Calculated properties

Q: What does r²SCAN give for AgCuIn2 [P-6m2] (on the lattice of PdCuIn2)?
A: The N(E) within ~0.2 eV of EF is 0.286 states/eV per atom and the mean Fermi speed is 10.55 10⁵ m/s.

Q: What does GGA-PBEsol give for BaGe2Mn2 [I4/mmm, tetragonal] (under biaxial strain of +2% in the (001) plane)?
A: The computed band gap is 0.00 eV.

Q: What does GGA-PBEsol give for LuNiPb [P63mc, hexagonal] (at p = 4 GPa)?
A: The volume is 19.1 Å3/atom.

Task: estimate the HSE06@PBE result for fluorite-type silicon(IV) oxide [Fm-3m, cubic].
Answer: computed band gap 3.62 eV
Experiment gives SiO2 (amorphous) a band gap of 8.8 eV (photoconductivity threshold taken as the gap).

Q: What does PET-OMat-S (machine-learned potential) give for As2AuU [P4/nmm, tetragonal]?
A: The wavenumber of the lowest-lying optical phonon at the Brillouin zone centre (negative if imaginary) is 40.60 cm^-1.

Task: estimate the EV93 result for CH4N2Se [Pmc21, orthorhombic] (applied [100]–[001] shear of +1.8%).
Answer: electron effective mass m* 2.56 m_0

Task: estimate the SCAN result for ordered CaAuAs0.5Sb0.5 [P3m1, trigonal] (+3% biaxial strain parallel to (0001), zero out-of-plane strain).
Answer: computed band gap 0.00 eV

Task: estimate the HSE result for BaSrPbF6 [Imm2] (-2% uniaxial strain along [100]).
Answer: longest center-to-vertex distance in the Sr coordination polyhedron 2.540 angstrom and avg. transverse strain εT 0.628 %

Task: estimate the HSE06+D3(BJ) result for Bi3O2Se3 [I4/mmm, tetragonal] (at p = 6 GPa).
Answer: computed direct gap Eg,dir 0.678 eV

Q: What does PBE+U give for Co3BSbO7 [Cm]?
A: The net magnetization is 0.00 Bohr magnetons per atom.

Task: estimate the r²SCAN result for Cu2MgS2Se2Si [C2, monoclinic].
Answer: volume 20.1 Å3/atom

Q: What does WC give for Y3AlO6 [R3]?
A: The electron effective mass m* is 0.53 m_0.

Task: estimate the LAK result for Ca2NbO6Sc [Fm-3m, cubic].
Answer: computed direct gap Eg,dir 3.315 eV

Task: estimate the r²SCAN result for O8SiY4 [C2/m, monoclinic] (at p = 6 GPa).
Answer: electron effective mass m* 0.60 m_0

Q: What does GGA-PBEsol give for In4GaP3As2 [Imm2]?
A: The median photon energy hν for optical transitions is 3.618 eV.

Q: What does rVV10 give for C2H6O6 [P21/c, monoclinic] (at p = 6 GPa) (remark: doubtful)?
A: The hole conductivity effective mass (directional harmonic mean) is 1.585 m_0.